trigonal ZrTe2 in No. 164, isolated sheet, 2L
functional: PBE+D3(BJ)
mean distance to the nearest neighbour: 2.891 Å
height between the outermost atoms: 10.26 Å
mean spacing of the layers: 6.596 Å

α-cristobalite SiO2 in P41212, (001) surface, 5.3 Å film
functional: PBE
computed band gap: 3.3 eV
measured: bulk SiO2 (amorphous, fused silica): band gap = 9.0 eV (298 K)

CrOCl in Pmmn
functional: LDA+U
largest spin moment on one atom: 2.913 μB

WTeS in C2/m, sheet, 1 layer
functional: PBE
electron affinity: 3.3 eV

monoclinic Sn2Ge3Se2S3 in No. 8
functional: SevenNet-l3i5 (machine-learned potential)
bulk modulus: 22 GPa

beta-Mn2V2O7 in C2/m, (110) surface, 5.1 Å film
functional: PBE+U
largest spin moment on one atom: 4.651 μB

orthorhombic YThP4 in No. 31
functional: r2SCAN
remark: doubtful: the cell and its end members may not have kept one structure
energy of mixing from ThP2 and YP2 in the Pnma structure: 35.66 meV/atom

hexagonal NbMo3N4 in No. 187, W(Nb), 1 out of 4
functional: PBEsol
density of states within about 0.4 eV of the Fermi level: 0.361 states/eV per atom

CdAl2Se4 in I41/amd, Ag substituting for Cd, 1 in 4
functional: PBEsol
lattice constant a: 7.609 Å
lattice constant c: 10.85 Å
mean distance from the doped site to its 4 nearest neighbours: 2.559 Å
change in volume per atom: -0.861 %

ReO3-type ScF3
functional: PBEsol
mean electronic relative permittivity: 2.254
long-wavelength refractive index (mean over directions): 1.501
birefringence (extraordinary less ordinary index): 0.000
measured: refractive index = 1.401 (at 589 nm, only one index listed)

L10 PdPt in P4/mmm
functional: PET-OMAD-S (machine-learned potential)
shear modulus (Hill average): 55.95 GPa
Young's modulus (Hill average): 155.7 GPa
energy of mixing from Pt and Pd in the Fm-3m structure: -41.78 meV/atom
Poisson's ratio (Hill average): 0.391
longitudinal speed of sound in a polycrystal: 4.285 km/s
transverse speed of sound in a polycrystal: 1.813 km/s

ordered Sn0.5Ge0.5C, neutral V(Ge) in a sheet, 32-atom simulation cell
functional: PBEsol
work function: 4.6 eV